Calculated properties

According to r²SCAN, Mg-doped wurtzite ZnO with Mg on 50% of cation sites ((0001) film, -3% biaxial strain, one Zn24Mg24O48 SQS, single-domain) (remark: not checked against measurements) has a piezoelectric constant e33 of 1.04 C/m², a piezoelectric constant e31 of -0.74 C/m², a piezoelectric constant e15 of -0.60 C/m² and a piezoelectric constant e31,f of a clamped film of -1.19 C/m².
At the transition-state theory on r²SCAN+rVV10 level, the reaction Hf(NMe2)4 → Hf(NMe2)3* + NMe2* (Hf(NMe2)4 = tetrakis(dimethylamido)hafnium) at a full inhibitor layer of 1,3-dimethylimidazol-2-ylidene (bound by IMe → C5H7N2* + ½ H2; 3.4 per nm²), less one molecule per cell, on bare W(110) (1.48 nm² cell, gas at 10 Pa) (remark: not checked against measurements; with estimated vibrations) shows a log10 of the prefactor of the reaction from the adsorbed state in s⁻¹ (250 °C) of 8.2 and a log10 of the rate constant of the reaction from the adsorbed state in s⁻¹ (250 °C) of -9.5.
At the PBEsol on r²SCAN+rVV10 geometries level, an unsupported 6-cation-layer slab model of the brookite TiO2 (001) surface (both surfaces with 1 × (2 F in place of one O) per 50 Å² cell each, indexed to a 9.2 Å × 5.4 Å × 5.1 Å cell) (remark: not checked against measurements; these methods wrongly put other TiO2 phases below rutile) shows an energy relative to the bulk rutile (P42/mnm) phase and free HF and H2O at 0 K of 79.4 meV per cation and an energy of the crystal that it was cut from relative to the bulk rutile (P42/mnm) phase of -41.9 meV per cation.
According to HISS + transition-state theory with a kT/h prefactor, a Si dangling bond (backed by two Si and one Ge, a centre of the Pb family) near the interface of SiO2/Si0.75Ge0.25(001) strained to Si (0.9 Å into the Si0.75Ge0.25 from interface 1, total charge +1, reaction: Si-H + H in a bond of the channel → bare Si + H2) (remark: one path at one site in one model; the reactants have a lower arrangement; the same calculation in HSE06 missed its lab check) has a log10 of the zero-point-corrected forward rate per second (at 125 °C) of 0.6 and a log10 of the zero-point-corrected forward rate per second (at 400 °C) of 5.9.